Simulation summary

* ordered Ga0.5Al0.5P (C2): DFT-r2SCAN lattice constant a 5.467 Å, lattice constant b 16.39 Å, lattice constant c 5.468 Å
* PbSnSTe (P1), Se substituting for Te (next to 2 Pb and 4 Sn), 1 in 8: DFT-PBEsol lattice constant a 4.284 Å, lattice constant b 7.351 Å, lattice constant c 7.533 Å, mean distance from the doped site to its 6 nearest neighbours 3.037 Å, change in volume per atom -1.041 %
* scandium(III) sulfide (Sc2S3) (C2/c): DFT-r2SCAN lattice constant a 6.485 Å, lattice constant b 10.96 Å, lattice constant c 6.361 Å
* Ta2Co (I4/mcm), Zr incorporated on the Ta sublattice (Zr(Ta)), 1 in 16: DFT-r2SCAN lattice constant a 6.093 Å, lattice constant c 4.992 Å, mean distance from the doped site to its 15 nearest neighbours 3.002 Å, change in volume per atom 0.977 %
* Fr2Te3 (Cc): DFT-PBEsol lattice constant a 8.350 Å, lattice constant b 12.50 Å, lattice constant c 8.433 Å
* GaAlS3, sheet: DFT-HSE06 lattice constant a 3.603 Å, lattice constant b 5.887 Å, height between the outermost atoms 6.746 Å
* MgMn2Rh3 (P4/mmm): DFT-r2SCAN lattice constant a 3.046 Å, lattice constant c 9.137 Å
* full-Heusler FeCo2Ga, Cd incorporated on the Co sublattice (Cd(Co)), 1 in 16: DFT-r2SCAN lattice constant a 5.741 Å, mean distance from the doped site to its 8 nearest neighbours 2.617 Å, change in volume per atom 3.748 %
* TiCoGe, (10-10) slab, about 10 Å thick (on the ordered crystal's own axes): DFT-PBEsol lattice constant a 3.967 Å, lattice constant b 5.962 Å, mean distance to the nearest neighbour 2.395 Å, height between the outermost atoms 9.234 Å
* Mn2CoAl (F-43m), Au incorporated on the Co sublattice (Au(Co)), 12.5% Au: DFT-r2SCAN lattice constant a 5.971 Å, mean distance from the doped site to its 8 nearest neighbours 2.677 Å, change in volume per atom 3.293 %
* Ti3IrCo2 (P-3m1), Rh incorporated on the Co sublattice (Rh(Co)) (site 2 of 3), 1 in 12: DFT-PBEsol lattice constant a 4.252 Å, lattice constant c 10.40 Å, mean distance from the doped site to its 14 nearest neighbours 2.816 Å, change in volume per atom 0.656 %
* lead diselenide (PbSe2) (I4/mcm), Bi incorporated on the Pb sublattice (Bi(Pb)), 1 in 8: DFT-r2SCAN lattice constant a 6.513 Å, lattice constant c 7.687 Å, mean distance from the doped site to its 8 nearest neighbours 3.134 Å, change in volume per atom -0.402 %
* CoPtNi2 (I4/mmm), Cu incorporated on the Co sublattice (Cu(Co)), 1 in 8: DFT-r2SCAN lattice constant a 3.633 Å, lattice constant c 7.259 Å, mean distance from the doped site to its 12 nearest neighbours 2.585 Å, change in volume per atom 0.207 %
* Bi2Al4O9 (Pbam), Cr substituting for Al (4-fold site), 1 in 8: DFT-HSE06 lattice constant a 7.708 Å, lattice constant b 8.212 Å, lattice constant c 5.721 Å, mean distance from the doped site to its 4 nearest neighbours 1.869 Å, change in volume per atom 1.126 %
* SrPdIn (Pnma), Pt incorporated on the Pd sublattice (Pt(Pd)), 1 in 8: DFT-r2SCAN lattice constant a 7.613 Å, lattice constant b 4.590 Å, lattice constant c 8.534 Å, mean distance from the doped site to its 9 nearest neighbours 3.057 Å, change in volume per atom -0.222 %
* Li2InGaSe4 (I-4), Pb incorporated on the Ga sublattice (Pb(Ga)), 1 in 5: DFT-r2SCAN lattice constant a 5.952 Å, lattice constant c 11.48 Å, mean distance from the doped site to its 4 nearest neighbours 2.788 Å, change in volume per atom 2.370 %